Calculated properties

N3 W1 Y1 [Pmc2_1, No. 26], (010)-oriented surface, slab thickness = 11.8 Å
functional: DFT (LDA)
theoretical band gap Eg: 1.4 eV

C4 Mo2 Ta1 W1 [P3m1, No. 156], (11-20)-oriented surface, slab thickness = 4.4 Å
functional: DFT (LDA)
work function φ: 4.6 eV

B6 Hf1 Sc2 [P6/mmm, No. 191], neutral interstitial carbon (C_{i}), 27-atom cell, chemical potentials of the pure elements
functional: PET-MAD-S 1.6 (machine-learned potential)
defect formation enthalpy ΔHf: 3.6 eV

Cu2 Mg1 O3 [Pmmn, No. 59], nitrogen-on-oxygen substitution (N_{O}) (5-fold site), 8.33% N-doped
functional: DFT (LDA)
DOS near EF (about ±0.4 eV): 0.336 states/eV per atom

Au1 Pd1 Si2 Sr1 [I-4m2, No. 119]
functional: PBEsol+DMFT
largest paramagnetic-state d-shell local moment at long times: 0.024 Bohr magnetons
instantaneous d-shell moment (maximum over sites): 0.676 Bohr magnetons

HfTiPdCu [P4mm], (110) surface, 4.5 Å film
functional: DFT-r2SCAN
mean nearest-neighbour (NN) spacing: 2.511 angstrom
extent of the slab's atomic coordinates along the surface normal: 2.248 angstrom
smallest interatomic separation: 2.454 angstrom

Ba2 Cu1 Ge4 Pt3 [C222, No. 21], nickel-on-platinum substitution (Ni_{Pt}) (4-fold site), 1 of 9 replaced
functional: AM05
remark: doubtful: it includes the strain energy of another functional's geometry
ΔE_sub: 0.8 eV

NaZrS2 [R-3m], (11-20) surface, 9.1 Å film
functional: DFT-r2SCAN
work function φ: 3.1 eV

Mg4 N8 Nb3 Zr1 [R-3m, No. 166], lead-on-niobium substitution (Pb_{Nb}), 1 of 6 replaced
functional: rev-vdW-DF2
DOS near EF (about ±0.4 eV): 0.286 states/eV per atom

Al2 Ba2 Pt1 [R-3m, No. 166], (11-20)-oriented surface, slab thickness = 4.3 Å
functional: DFT-r2SCAN
remark: doubtful: it includes the strain energy of another functional's geometry
γ_surf: 0.7 J m-2

Rh4 V1 W1 [P2/m, No. 10]
functional: DFT-PBEsol
remark: doubtful: it relaxed to a cell whose proportions differ from the given one's by over 8%
V/N: 14 Å^3/atom

TaWO4 [Cm], sheet, 1 layer
functional: r²SCAN+D3(BJ)
cleavage energy: 0.4 J m-2

Al3 As5 In4 P2 [Cm, No. 8], tin-on-arsenic substitution (Sn_{As}) (site 1 of 5), 1 of 15 replaced
functional: DFT-r2SCAN
unit cell dimension a: 7.200 angstrom
unit-cell parameter b: 4.156 angstrom
c-axis lattice parameter: 24.02 angstrom
average distance from the dopant site to its 4 nearest neighbors: 2.668 angstrom
volume change per atom: 1.268 %

moissanite-6H (SiC), sulfur-on-carbon substitution (S_{C}) (site 1 of 3), 1 of 24 replaced
functional: PBE0
remark: doubtful: the cell, or its vacuum, may be too small for this result
theoretical widest band gap in the vicinity of the Fermi level: 1.473 eV
measured: undoped SiC (6H, P63mc): band gap = 3.03 eV (0 K, indirect)

C3 Ta4 V2 [P3m1, No. 156]
functional: DFT-HSE06
DOS near EF (about ±0.4 eV): 0.270 states/eV per atom

Ta3W2Mo3 [Immm], (100) surface, 4.8 Å film
functional: DFT-r2SCAN
work function φ: 3.8 eV

Hf2NbGa, (110) film, about 7 Å thick, with Zn for the outermost Ga
functional: DFT (LDA)
remark: doubtful
DOS near EF (about ±0.2 eV): 0.938 states/eV per atom

ordered PdIn0.5Al0.5 [P4/mmm, No. 123], (110)-oriented surface, slab thickness = 4.3 Å
functional: HISS
remark: doubtful
DOS near EF (about ±0.2 eV): 0.434 states/eV per atom

α-TeVO4, (001)-oriented surface, slab thickness = 18.1 Å
functional: DFT-r2SCAN
net spin moment: 0.2 μ_B/atom

Cd5 Mg1 Te6 [P2, No. 3], zinc-on-cadmium substitution (Zn_{Cd}) (site 3 of 3), 1 of 10 replaced
functional: MACE-MPA-0 (machine-learned potential)
ΔE_sub: 0.1 eV

Mn1 Se4 Sn1 Zn1 [Imma, No. 74], neutral tin-on-selenium antisite (Sn_{Se}) (next to 2 Mn, 1 Sn and 1 Zn), 28 atoms/cell
functional: DFT-HSE06
DOS near EF (about ±0.4 eV): 0.118 states/eV per atom
spin polarization near the Fermi level: -0.09 %
cell spin magnetic moment: 18.14 Bohr magnetons
maximum site-projected spin moment: 4.532 Bohr magnetons

ordered In3Se0.5S0.5 [P2/m, No. 10]
functional: DFT-r2SCAN
DOS near EF (about ±0.4 eV): 0.353 states/eV per atom
excess enthalpy over a mechanical mixture of R-3m In3Se and R-3m In3S: 3.085 meV per atom

Ag1 Br4 Cl1 Pb2 [C2/m, No. 12]
functional: MACE-MPA-0+D3(BJ) (machine-learned potential)
V/N: 28 Å^3/atom

La2 O6 Ru1 Sr1 [R-3, No. 148], chlorine-on-oxygen substitution (Cl_{O}), 1 of 24 replaced
functional: optB88-vdW
cell spin magnetic moment: 7 Bohr magnetons
maximum site-projected spin moment: 1.384 Bohr magnetons

Ge1 Rh4 Ti1 Zn2 [P4/mmm, No. 123], neutral titanium-on-rhodium antisite (Ti_{Rh}), 32-atom cell, chemical potentials of the pure elements
functional: rev-vdW-DF2
remark: doubtful: it includes the strain energy of another functional's geometry
defect formation enthalpy ΔHf: 1.3 eV

Bi2Te3-type In2Te3, tantalum-on-indium substitution (Ta_{In}), 7.14% Ta-doped
functional: r²SCAN+rVV10
unit cell dimension a: 4.249 angstrom
c-axis lattice parameter: 30.08 angstrom
average distance from the dopant site to its 6 nearest neighbors: 2.825 angstrom
volume change per atom: 1.753 %

alpha-rhombohedral B, substitutional beryllium dopant (Be_{B}) (6-fold site), 8.33% Be-doped
functional: MS0
cell spin magnetic moment: 0.959 Bohr magnetons
maximum site-projected spin moment: 0.272 Bohr magnetons

Al2 Co3 Si1 [P4/mmm, No. 123], (110)-oriented surface, slab thickness = 5.9 Å
functional: DFT-HSE06
remark: doubtful: the result may owe much to the strain of another method's geometry
work function φ: 4.5 eV

Cr1 Ta4, thin (100)-oriented layer, film thickness ~7 Å, {210}-oriented with respect to the parent cubic axes
functional: DFT-r2SCAN
work function φ: 4.0 eV

Bi1 In3 Se1 [P2_1/m, No. 11], (001)-oriented surface, slab thickness = 9.6 Å
functional: PET-OMAD-S (machine-learned potential)
γ_surf: 0.4 J m-2

Zr2Ti3Ni2 [C2/m], (010) surface, 9.7 Å film
functional: PET-OMat-S (machine-learned potential)
γ_surf: 1.8 J m-2

Ge1 Ir1 Zn2 [P6_3/mmc, No. 194], (0001)-oriented surface, slab thickness = 16.4 Å
functional: DFT-PBEsol
DOS near EF (about ±0.2 eV): 0.208 states/eV per atom